Cu₄CaP₂ in R-3m, #166; DFT (r2SCAN); formation energy: -0.48 eV/atom
Li4Mg3CdAs4 in P-43m; DFT (r2SCAN); formation energy: -0.82 eV/atom
FeNi₃Zn₂O₈ in C2/m, #12; DFT (r2SCAN); formation energy: -1.36 eV/atom
Be₇C₂N₂ in Fd-3m, #227; DFT (r2SCAN); formation energy: -0.63 eV/atom
nickel(III) fluoride (NiF₃) in P6/mmm, #191; r2SCAN+U; formation energy: -1.79 eV/atom
GaNi₃Ca₂ in R-3m, #166; DFT (r2SCAN); formation energy: -0.27 eV/atom
NiV₂B₂ in P4/mbm, #127; DFT (r2SCAN); formation energy: -0.65 eV/atom
PtRb₂As₂ in Cmmm, #65; DFT (PBE); formation energy: -0.42 eV/atom
FeZr₅Sb₃ in P6₃/mcm, #193; DFT (r2SCAN); formation energy: -0.70 eV/atom
MgAcCsPoTe₂ in Cmcm, #63; DFT (r2SCAN); formation energy: -1.46 eV/atom
HfZrFe4 in F-43m; DFT (PBE); formation energy: -0.32 eV/atom
TiGdNaO₄ in P4/nmm, #129; DFT (r2SCAN); formation energy: -3.21 eV/atom
PdBa₈Te₅O₂₄ in R3m, #160; DFT (r2SCAN); formation energy: -2.07 eV/atom
HoOBr in P4/nmm; r2SCAN+rVV10; formation energy: -3.32 eV/atom
PtTl₂I₅ in P2/m, #10; r2SCAN+rVV10; formation energy: -0.43 eV/atom
Cr₃Fe₂K₂O₉ in P2, #3; r2SCAN+U; formation energy: -2.04 eV/atom
ScBa₂HO₃ in I4mm, #107; DFT (r2SCAN); formation energy: -2.80 eV/atom
1T-platinum(IV) selenide in P-3m1, #164; r2SCAN+D4; formation energy: -0.45 eV/atom
BaLu2F8 in C2; PBE0; formation energy: -4.15 eV/atom
diantimony trioxide (Sb₂O₃) in I2₁3, #199; DFT (PBE); formation energy: -1.21 eV/atom; vs expt.: Sb2O3 (phase not stated): formation enthalpy = -698.73 kJ/mol (298 K)
SnPtY in P-62m, #189; DFT (r2SCAN); formation energy: -1.18 eV/atom
MnTaSb₂ in P-3m1, #164; DFT (r2SCAN); formation energy: -0.07 eV/atom
ZrHfCl₈ in P2, #3; DFT (PBE); formation energy: -1.87 eV/atom
Ru2MoSb in I4/mmm; DFT (r2SCAN); formation energy: 0.10 eV/atom